(Ca, Nb)-codoped w-GaN with Ca on 4.17% and Nb on 2.08% of cation sites, stress-free, one quasi-random Ga45Ca2NbN48 cell by DFT-HSE06 (remark: the same calculation in r2SCAN+rVV10 missed its lab check) => optical permittivity perpendicular to c 5.20, optical permittivity along c 5.35
clean (10-10)-oriented AlN surface, F atom (in F4W; bonded to W; F-W 1.83 Å) of reacted WF6 (split into F4W (on Al and N) and 2 × F (on Al)), coverage 1.08 per nm² by r2SCAN ΔSCF on r2SCAN+rVV10 geometries (remark: its lab check passed, but had no case like this; other products may be lower) => core-level F 1s binding energy (from the vacuum level of the adsorbate-free surface, calibrated to one measured line) 689.45 eV
amorphous oxide with a metal composition of In:Ga:Zn = 3:1:1, O atom (bonded to 4 In; 3.72 Å from the defect) at interstitial H (charge +1; as a hydroxyl; nearest metals Ga at 2.6 Å, In at 2.6 Å, In at 2.6 Å, In at 3.0 Å and Zn at 3.2 Å) by DFT-r2SCAN (remark: such values missed their lab check; a learned potential made the glass) => quadrupole coupling C_Q of ¹⁷O 2.07 MHz, field-gradient asymmetry η 0.36
the gas-phase dissociation CoCl2Br → CoCl2 + Br by PBE0-D3(BJ)//ωB97X-D3(BJ) (remark: not checked against measurements) => bond dissociation energy at 0 K 1.42 eV
substrate-free Hf0.5Zr0.5O2 film 7 cation layers thick, cut parallel to the (011) plane of the monoclinic P21/c crystal, Hf and Zr in alternate planes, bare by HSE06 on r2SCAN+rVV10 geometries (remark: not checked against measurements; the k-mesh can miss a band edge) => electron affinity (from the bulk band edge, face with the higher vacuum level) 2.05 eV, electron affinity (from the bulk band edge, face with the lower vacuum level) 1.62 eV
RhAl (space group Pm-3m), randomly placed interstitial O atoms, 2.8 per 100 lattice sites, atoms at rest, averaged over directions by PBEsol + Kubo-Greenwood (remark: not checked against measurements) => residual resistivity 72.5 μΩ cm, residual resistivity per defect concentration 26 μΩ cm per % of sites
BH2Cl/Ni(111) by detailed balance with unit sticking on optB88-vdW//rev-vdW-DF2 (remark: the same calculation in rev-vdW-DF2 missed its lab check on binding energies) => log10 of the desorption rate constant in s⁻¹ (200 °C) -1.4, log10 of the desorption rate constant in s⁻¹ (300 °C) 1.8, log10 of the desorption rate constant in s⁻¹ (400 °C) 4.0
reaction Si3H8* → SiH3SiH2SiH2* + H* on Si-terminated ZrSi2(021) (axes c < a < b) by rev-vdW-DF2 (remark: this method missed its lab check; a pose with a barely broken bond is lower) => activation barrier from the adsorbed reactant 0.17 eV
splitting of SiBrN(CH3)2* into N(CH3)2* and SiBr* on the C54-TiSi2(111) surface with silicon as the outermost layer by rev-vdW-DF2 => N-Si distance in the transition state (breaking bond) 2.15 Å, magnitude of the transition state's imaginary frequency (rigid slab) 29 cm-1, net Bader charge on the adsorbate in the transition state -0.79 e, zero-point correction to the forward barrier -0.02 eV
gas-phase dissociation B(NMe2) → B + NMe2 by r2SCAN-D4//ωB97X-D3(BJ) (remark: not checked against measurements) => bond dissociation energy at 0 K 4.97 eV
the gas-phase reaction MoO2HBr → MoO2 + HBr by ωB97M(2)//PBE0-D3(BJ) (remark: not checked against measurements; the saddle lies below the separated products; the products need a change of spin) => activation enthalpy at 298 K (one step) 276.1 kJ/mol
amorphous oxide with a metal composition of In:Ga:Zn = 1:2:1, O atom (bonded to 1 In and 2 Ga at 1.81 to 2.20 Å), defect-free, quenched sample 4 by HSE06 on r2SCAN geometries (remark: such values missed their lab check; a learned potential made the glass) => quadrupole coupling C_Q of ¹⁷O -3.92 MHz
the aqueous cleavage of the Si-Si bond of Si(OSiH3)2(SiH3)-SiH3 (a cluster model of silicon under its native oxide) by HF, 3 further explicit waters, etchant at 1 mol/L, an alternative to the lowest path found, associative path by r2SCAN-D4/SMD//B3LYP-D4 (remark: this method missed its lab check) => Gibbs energy barrier at 25 °C (largest rise from the reactants or any minimum reached first) 86.3 kJ/mol
gaseous Co(CO)3 by ωB97M-V//ωB97X-D3(BJ) => ground-state spin multiplicity 2
gaseous GeH3(OSiMe3), name: (trimethylsiloxy)germane by ωB97X-D3(BJ) => Hirshfeld charge on the Ge atom 0.39 e, Hirshfeld charge on each lone H on the central Ge -0.06 e, Hirshfeld charge on the trimethylsiloxo ligand -0.21 e
Si(100)-(2×1), with one Cl on each dimer atom, O atom (in O2S; bonded to S) of reacted SO2 (inserted into a surface Si-Si bond), coverage 0.85 per nm² by PBEsol ΔSCF on r2SCAN+rVV10 geometries (remark: its lab check passed, but had no case like this; other products may be lower) => core-level O 1s binding energy (from the vacuum level of the adsorbate-free surface, calibrated to one measured line) 536.39 eV
theta-phase CuAl2, (101)[010] symmetric tilt GB, Cl on Al site, one solute atom per 0.92 nm² by RPBE (remark: not checked against measurements; a lower structure of the clean boundary exists; the solute relaxes over 1 Å off that site) => segregation energy from a substitutional site in bulk CuAl2 (negative if bound) (most stable site) -1.04 eV
adsorbed O2 on Sc–Si-terminated ScSi(010) (lattice constants ordered c < a < b) by rev-vdW-DF2 (remark: this method missed its lab check on binding energies; the program warned about an electronic state) => harmonic free energy of adsorption at 10 Pa (200 °C) -2.83 eV, harmonic free energy of adsorption at 10 Pa (300 °C) -2.59 eV, harmonic free energy of adsorption at 10 Pa (400 °C) -2.35 eV
gas-phase reaction TeMeCl → TeCl + Me by ωB97M(2)//PBE0-D3(BJ) (remark: spin-orbit coupling is treated only roughly) => bond dissociation enthalpy at 298 K 226.2 kJ/mol
gaseous HfCpF3, name: (cyclopentadienyl)trifluorohafnium by ωB97M-V//ωB97X-D3(BJ) (remark: not checked against measurements) => vertical ionization energy 9.87 eV, adiabatic ionization energy 9.33 eV
hydrogen interstitial close to the amorphous Al2O3/amorphous In3GaZn2O8 interface, 2.8 Å into the amorphous In3GaZn2O8 from interface 1, bonded to 1 O at charge +1, bonded to 1 In + 1 Zn at charge -1 by DFT-HSE06 (remark: one site in one model; one charge is only metastable; the glass itself may hold the carrier; its depth differs with its charge; this method missed its lab check; includes rebonding) => mass-weighted displacement ΔQ between the charge states (+1/-1) 11.4 amu^½ Å
amorphous oxide with a metal composition of In:Ga:Zn = 2:1:1, O atom (bonded to 2 In and 2 Zn; 3.09 Å from the defect) at an O vacancy holding one H (charge -1; as H on metal; the missing O was bonded to 2 In and 1 Ga; nearest metals In at 1.9 Å, Ga at 2.1 Å, In at 2.3 Å, Zn at 2.7 Å and Zn at 3.2 Å) by DFT-r2SCAN (remark: not checked against measurements; a learned potential made the glass; it may ionize in a larger cell; metals trap two of the electrons, and in HSE06 such forms are almost never as stable as charge +1; without the cell's charged background, about 0.2 eV higher per unit of positive charge; with the core hole its sign may differ) => initial-state O 1s binding-energy shift (relative to its element's mean in the defect-free film) 0.25 eV, initial-state O 1s binding-energy shift (relative to the same atom without the defect) 0.20 eV
the reaction MoO(HCl)(NH)* → MoO(NH)* + HCl* on Mo/N-terminated β-Mo2N(001) by r2SCAN+rVV10//rev-vdW-DF2 (remark: this method puts whole depositions too far uphill) => reaction energy (each species adsorbed separately) -0.10 eV
dissociation of cyclo[C(CH3)(SiH3)CHCHCHCH]* into cyclo[C(CH3)(SiH2)CHCHCHCH]* and H* on the Si-terminated PtSi(011) surface (axes b < a < c) by r2SCAN+rVV10//rev-vdW-DF2 (remark: not checked against measurements) => reaction energy (each species adsorbed separately) -1.35 eV
alpha-Ga2O3 (space group R-3c), Hf on Ga's site by r2SCAN with HSE06 band edges + a hydrogenic model with r2SCAN's band mass (remark: spin-orbit coupling matters here, and is left out; less sure for a partly filled d or f shell; the host's gap may be too narrow; this method missed its lab check) => transition level above valence band (+1/0) 4.62 eV, transition level below conduction band (+1/0) 0.02 eV
self-trapped holes (a peroxide at charge +2) in amorphous In-Ga-Zn oxide (In:Ga:Zn = 3:1:2), charge +2, as a peroxide ion, with O bonded to Ga at 1.96 Å, Zn at 2.11 Å, and O bonded to Zn at 1.89 Å, Zn at 2.03 Å by DFT-r2SCAN (remark: a learned potential made the glass; the holes would rather be in the valence band) => O-O bond length 1.501 Å, highest harmonic wavenumber of the defect's atoms, with the host held 831 cm-1, mean Bader charge of that O -0.71 e
polar o-ZrO2 with 3.12% of the cations replaced by Cd and 1.56% of the O sites left vacant as compensation, stress-free, one quasi-random Zr31CdO63 cell, single domain, axis 1 the long one and 3 along the polarization as counted from fluorite by r2SCAN+rVV10 (remark: not checked against measurements) => piezoelectric constant e33 -1.46 C/m², piezoelectric constant e31 -1.40 C/m², piezoelectric constant e32 -1.84 C/m², piezoelectric constant e15 -0.19 C/m², piezoelectric constant e24 0.68 C/m²
amorphous In-Zn oxide (In:Zn = 2:1), O atom (bonded to 1 In and 3 Zn; 2.93 Å from the defect) at an O vacancy holding two H (charge 0; as two H on metals; the missing O was bonded to 2 In and 2 Zn; nearest metals In at 2.1 Å, Zn at 2.2 Å, Zn at 2.3 Å, In at 2.3 Å and Zn at 3.3 Å) by HSE06 on r2SCAN geometries (remark: such values missed their lab check; a learned potential made the glass) => quadrupole coupling C_Q of ¹⁷O -1.65 MHz
(0001) surface of ruthenium carrying 1.0 F per nm² on the terrace, etch step *RuOF2 + *F → RuOF3(g) (the Ru is an adatom, and takes F from the terrace), 1.01 nm² cell by r2SCAN+rVV10 (remark: a structure isn't fully relaxed) => zero-point correction to the activation barrier -0.01 eV
gas-phase reaction Ge(NEtMe)4 + NH3 → Ge(NH2)(NEtMe)3 + HNEtMe by transition-state theory on ωB97M-V//PBE0-D3(BJ) (remark: not checked against measurements; the barrier from the reactants' complex may be much higher) => log10 of the rate per molecule in s⁻¹ under 100 Pa of the co-reactant (200 °C) -12.9, log10 of the rate per molecule in s⁻¹ under 100 Pa of the co-reactant (300 °C) -10.2, log10 of the rate per molecule in s⁻¹ under 100 Pa of the co-reactant (400 °C) -8.3
amorphous SiN:H network in which H makes up 20% of the atoms (Si44N62H26 cell), reaction Si-N + CH3OH → Si-OCH3 + H-N of one molecule with one Si-N bond, at one 1.74 Å bond picked as typical, with the attacked Si bonded to 1 H and 3 N, and the leaving N to 3 Si at angles of 111° and 126° to the bond by transition-state theory on r2SCAN+rVV10 (remark: not checked against measurements; the glass is a bond-switching model; the attacked bond doesn't fully break; no tunnelling or back reaction) => log10 of the prefactor in s⁻¹ (including the zero-point term, 900 °C) 13.4
the gas-phase reaction Ru(vtms)(CO)4 → Ru(vtms)(CO)3 + CO, vtms: vinyltrimethylsilane by r2SCAN-D4//PBE0-D3(BJ) (remark: this method missed its lab check) => bond dissociation enthalpy at 298 K 136.7 kJ/mol